Simulation summary

fluorine-modified amorphous HfO$_{2}$ in which 5.0 out of 6.7 OH per nm² have been substituted by F, reaction OH(surface) + HF(g) → F(surface) + H2O(g), surface unit cell of 1.20 nm² by (RPA+rSE)@PBEsol//r2SCAN+rVV10 (remark: not checked against measurements; a rebuilt layer, which a real surface needn't reach; one patch of a glass that a learned potential made; rSE may overbind here) -> cumulative average reaction energy up to this coverage, starting from zero -0.46 eV
silicon (100)-(2×1) with a single hydrogen on each dimer atom, after 0.8 H per nm² are replaced by fluorine, reaction H(surface) + HF(g) → F(surface) + H2(g), surface unit cell of 1.18 nm² by HSE06//r2SCAN+rVV10 (remark: r2SCAN+rVV10 missed its lab check on metals) -> cumulative average reaction energy up to this coverage, starting from zero -0.83 eV
initially bare Al(110), after adsorbing 8.9 S per nm², reaction S(g) → S(surface), 0.90 nm² cell by r2SCAN+rVV10 (remark: this method missed its lab check; a rebuilt layer, which a real surface needn't reach) -> cumulative average reaction energy up to this coverage, starting from zero -5.12 eV
initially unpassivated copper (111) surface with iodine adsorbed to an areal density of 1.5 atoms/nm², reaction 1/2 I2(g) → I(surface), surface unit cell of 0.66 nm² by rev-vdW-DF2//r2SCAN+rVV10 (remark: r2SCAN+rVV10 missed its lab check) -> cumulative average reaction energy up to this coverage, starting from zero -1.70 eV
rearranged NH$_{2}$- and NH-terminated amorphous Si$_{3}$N$_{4}$ surface in which 2.6 NH$_{2}$ groups per nm² have been replaced by bromine, reaction NH2(surface) + 1/2 Br2(g) → Br(surface) + 1/2 N2(g) + H2(g), surface unit cell of 1.16 nm² by rev-vdW-DF2//r2SCAN+rVV10 (remark: not checked against measurements; its edge-sharing tetrahedra may be unusually reactive; one patch of a glass that a learned potential made) -> cumulative average reaction energy up to this coverage, starting from zero 0.05 eV